NiAs on AlGaN2(0001) by r2SCAN => interface energy 1.65 J/m2
F-43m ZnSe(100) on I-42d ZnSiAs2(100), fit 3 by r²SCAN+rVV10 with dielectric-dependent hybrid r²SCAN band edges (remark: not checked against measurements) => hole barrier from ZnSe into ZnSiAs<sub>2</sub> -0.72 eV, electron barrier from ZnSiAs<sub>2</sub> into ZnSe 0.26 eV
Ca(001) on B-ended ZrB2(0001) (aluminium diboride structure) by r²SCAN+rVV10 => ideal work of separation 3.66 J/m2, interfacial work of adhesion (bounded above by 2γ of the metal) 1.10 J/m2, θ<sub>c</sub> 0 degrees, interfacial spacing d 1.99 angstrom
interface of InP<sub>1−x</sub>Sb<sub>x</sub> (x = 0.3125) with AlSb, coherently strained to (001)-oriented InAs<sub>0.8125</sub>Sb<sub>0.1875</sub> by HSE06 + spin-orbit coupling => hole barrier from InP<sub>0.6875</sub>Sb<sub>0.3125</sub> into AlSb 0.004 eV, calculated bandgap of AlSb 1.536 eV
LaC2 on 6H-SiC(0001) by r²SCAN with HSE06 band edges (remark: this method failed its lab check) => n-type barrier height 0.74 eV, p-type barrier height 2.17 eV
interface of In<sub>x</sub>Ga<sub>1−x</sub>Sb (x = 0.1875) with Al<sub>x</sub>Ga<sub>1−x</sub>Sb (x = 0.625), coherently strained to (110)-oriented GaSb by HSE06 + spin-orbit coupling => electron barrier from In<sub>0.1875</sub>Ga<sub>0.8125</sub>Sb into Al<sub>0.625</sub>Ga<sub>0.375</sub>Sb 0.470 eV, hole barrier from In<sub>0.1875</sub>Ga<sub>0.8125</sub>Sb into Al<sub>0.625</sub>Ga<sub>0.375</sub>Sb 0.340 eV, calculated bandgap of In<sub>0.1875</sub>Ga<sub>0.8125</sub>Sb 0.452 eV, calculated bandgap of Al<sub>0.625</sub>Ga<sub>0.375</sub>Sb 1.261 eV
ML WS<sub>2</sub>/Pb(100) interface by r²SCAN+rVV10 with HSE06 band edges (remark: this method failed a lab check: a barrier's change between two contacts, against spectra) => n-type barrier height 0.465 eV, p-type barrier height 1.602 eV
R-3m KErS<sub>2</sub>(10-11)/I-42d ZnGeP<sub>2</sub>(110) by r²SCAN+rVV10 with HSE06 band edges (remark: 4f levels left out) => hole barrier from KErS<sub>2</sub> into ZnGeP<sub>2</sub> -1.40 eV, electron barrier from ZnGeP<sub>2</sub> into KErS<sub>2</sub> -0.07 eV
film of Cu<sub>3</sub>Au(111) on CrB-type VB(101) by r²SCAN+rVV10 => ideal work of separation 3.42 J/m2, interfacial work of adhesion (bounded above by 2γ of the metal) 3.26 J/m2, θ<sub>c</sub> 0 degrees, interfacial spacing d 1.61 angstrom
F-43m CdSe(100)/F-43m InAs(100), lattice match 3 by r²SCAN+rVV10 with dielectric-dependent hybrid r²SCAN band edges => hole barrier from CdSe into InAs -0.75 eV
Cl interstitial at the 4H-SiC(0001)/SiO<sub>2</sub> interface, 1.74 × 10¹⁴ atoms per square centimeter by r2SCAN (remark: a nearly equal site gives another shift; energies inside the oxide are probably several eV too high; an idealized interface; this method failed its lab check) => ΔE of the interstitial in bulk 4H-SiC, referenced to the main interface site 5.77 eV, energy of an interstitial at the interface relative to the main interface site 0.00 eV, ΔE (interstitial in SiO<sub>2</sub> interior minus main interface site) -2.20 eV
TiGe<sub>2</sub> on top of CdZnTe<sub>2</sub>(001) by r²SCAN with HSE06 band edges (remark: this method failed a lab check: a barrier's change between two contacts on one III–V crystal; this method failed a lab check: a barrier's change between two nitrides or other such compounds on Si or Ge) => n-type barrier height 0.52 eV, p-type barrier height 0.95 eV
I4/mmm WSi<sub>2</sub>(001)/C2/c Y<sub>2</sub>SiO<sub>5</sub>(10-1) interface by r²SCAN+rVV10 with HSE06 band edges (remark: this method failed a lab check: a barrier's change between two metals on one substrate) => n-type barrier height 2.46 eV, p-type barrier height 4.10 eV
P6/mmm SrPd5(11-21) on 4H SiC(10-10) by r²SCAN+rVV10 => shortest nearest-neighbor distance across the interface 2.11 angstrom, interface dipole potential -1.46 eV
P-4m2 AlInP2(100) [zincblende (110)] on F-43m SiGe(110) by r²SCAN+rVV10 (remark: not checked against measurements) => hole barrier from AlInP<sub>2</sub> into SiGe -0.96 eV, electron barrier from SiGe into AlInP<sub>2</sub> 0.16 eV
P-42<sub>1</sub>m AgYTe<sub>2</sub>(100)/R-3c Ga<sub>2</sub>O<sub>3</sub>(10-11) by r²SCAN+rVV10 with HSE06 band edges => hole barrier from AgYTe<sub>2</sub> into Ga<sub>2</sub>O<sub>3</sub> 3.93 eV, electron barrier from Ga<sub>2</sub>O<sub>3</sub> into AgYTe<sub>2</sub> 0.73 eV